First-principles data

Calculations on IrFe<sub>3</sub>O<sub>6</sub> (Ia-3, cubic) with hybrid DFT (HSE06) yield a calculated VBM–CBM gap of 2.0 eV. With DFT (r2SCAN), we obtain for Nb<sub>8</sub>LaO<sub>14</sub> (Pbam, orthorhombic) a calculated VBM–CBM gap of 0.0 eV. With r2SCAN+U+rVV10, we obtain for WSnCoO<sub>6</sub> (P2, monoclinic) a ΔH<sub>f</sub> of -2.0 eV per atom. With DFT (r2SCAN), we obtain for the (10-11) NiAs-type nickel(II) telluride surface a surface energy of 0.3 J m⁻². Calculations on In<sub>13</sub>Ag<sub>35</sub>La<sub>8</sub> (Pm, monoclinic) (no spin) with DFT (r2SCAN) yield a ΔH<sub>f</sub> of -0.3 eV per atom. Calculations on BaHfSnTe5 (P-1) with DFT (r2SCAN) yield a mean atomic volume of 37 A^3/atom. Calculations on CaMg3Zn2Bi4 (C2/m) with r2SCAN+rVV10 yield a calculated density of 6.54 g/cm³, a cohesive energy per atom of 2.44 eV per atom and a Fermi-level density of states of 0.091 per eV per atom. Calculations on the (100) AgPd<sub>4</sub>Mn surface (P4/mmm, tetragonal) with DFT (r2SCAN) yield a surface energy of 1.6 J m⁻². Calculations on Cd<sub>4</sub>Hg<sub>3</sub>Te<sub>6</sub>I<sub>2</sub> (Cm, monoclinic) with r2SCAN+rVV10 yield an incompressibility of 27 GPa. With DFT (r2SCAN), we obtain for SrTi3Au5 (P21/m) a ΔH<sub>f</sub> of -0.5 eV per atom. With DFT (r2SCAN), we obtain for Bi2Ru2O7 (Fd-3m) a calculated density of 8.82 g/cm³, a signed distance to the hull of all other phases (positive above) of 8 meV per atom, a cohesive energy per atom of 4.59 eV per atom and a Fermi-level density of states of 0.24 per eV per atom. Calculations on ZnLaO<sub>2</sub> (Amm2, orthorhombic) with DFT (r2SCAN) yield a ΔH<sub>f</sub> of -2.6 eV per atom.